We ran LDA on a sheet of Ga6Te3SeS2 (remark: doubtful: it includes the strain energy of another functional's geometry) and found that its mixing enthalpy ΔH_mix with respect to Ga2TeSe and Ga2TeS in the same 2D structure is -2.068 meV per atom.

We ran GGA-PBEsol on a sheet of Ga6Te3Se2S (remark: doubtful: the cell and its end members may not have kept one structure) and found that its mixing enthalpy ΔH_mix with respect to Ga2TeSe and Ga2TeS in the same 2D structure is -1.645 meV per atom.